DFT results

## Co1 Pd1 (Pm-3m), constrained to the CoFe lattice
EAM (force field) results
bulk modulus B: 362 GPa

## ZrC (Fm-3m), on the lattice of NbC
PET-OMat-S (machine-learned potential) results
bulk modulus B: 367 GPa
measured: unstrained ZrC (rock salt, Fm-3m): bulk modulus 223.1 GPa (single crystal, from stiffness constants)